Calculations on NaLiMgCoF6 in R3 with DFT-HSE06 yield an elastic tensor component C44 of 39.22 GPa, a highest spin moment of any atom of 2.736 μ_B, an energy relative to the composition-weighted average of Li₂MgCoF₆ and Na₂MgCoF₆ in their R3 forms of 14.21 meV/atom, a ν (Hill average) of 0.289, a longitudinal wave velocity of the polycrystalline aggregate of 6.080 km s⁻¹ and a transverse elastic wave velocity in the polycrystal of 3.310 km s⁻¹. Calculations on a (112̄0)-oriented TaW₂MoN₄ surface in P6̄m2 (slab thickness = 7.1 Å) with DFT-HSE06 yield a theoretical energy gap of 0.00 eV. Calculations on Ge substituting for In (site 3 of 6) in In6GaP3As4 in R3m (5.56% Ge) with DFT-PBEsol (remark: doubtful) yield a cell spin magnetic moment of 0.360 μ_B and a highest spin moment of any atom of 0.048 μ_B. Calculations on a neutral tin antisite on the silicon site (site 4 of 4) in Sn₃Si₄ in C2/m (supercell of 42 atoms) with mTASK yield an electronic density of states near the Fermi level (within about 0.4 eV) of 0.004 states/eV per atom. With DFT (LDA), we obtain for a two-dimensional crystal of TiS₂ an electron affinity of 5.95 eV. Calculations on Ti₂Se₃ in R3̄ with GFN1-xTB (tight binding) (remark: doubtful: it relaxed to a cell whose proportions differ from the given one's by over 8%) yield an electronic density of states near the Fermi level (within about 0.4 eV) of 2.769 states/eV per atom, a G_Hill of 38.51 GPa, an E_VRH of 94.75 GPa, an elastic tensor component C11 of 109.5 GPa, an elastic tensor component C12 of 25.87 GPa and an elastic tensor component C13 of 41.19 GPa. Calculations on MnCdAl4O8 in F-43m with DFT-PBEsol yield a G_Hill of 72.73 GPa, an E_VRH of 193.6 GPa, a highest zone-center phonon frequency of the computed cell of 797.6 cm⁻¹, a highest spin moment of any atom of 4.375 μ_B, an energy relative to the composition-weighted average of CdAl₂O₄ and MnAl₂O₄ in their Fd3̄m forms of 6.179 meV/atom and a ν (Hill average) of 0.331. Calculations on a (101)-oriented Sr₂Cu surface in I4/mmm (slab thickness = 11.0 Å) with DFT-HSE06 yield an electronic density of states near the Fermi level (within about 0.2 eV) of 0.710 states/eV per atom. Calculations on a (100)-oriented Sc₃SiN surface in P4/mbm (slab thickness = 9.1 Å) with DFT-r2SCAN yield a theoretical energy gap of 0.00 eV. Calculations on a (110) film of Cu4Al (about 12 Å thick ({210} on the underlying cubic axes), with Ir for the outermost Cu) with DFT-PBEsol yield a workfunction of 4.83 eV. With r²SCAN+SOC, we obtain for a (001)-oriented CaLa₂Zn surface in Immm (slab thickness = 12.3 Å) a surface formation energy of 0.98 J m-2. Calculations on CaCo2SiP in I4mm with DFT-HSE06 (remark: doubtful: it includes the strain energy of another functional's geometry) yield a heat of formation of -0.58 eV per atom.